HSE predicts that a Si vacancy with N in place of C beside it near the interface of nitrided SiO2 on the polar faces of 4H-SiC (nitrided SiO2/4H-SiC interface 1 (Si face, (0001)), 3.2 Å into the 4H-SiC) (remark: one site in one model; a broken-symmetry spin state; this method missed its lab check) has an isotropic C-13 hyperfine coupling of the atom with the most spin (charge state 0) of 62.2 MHz.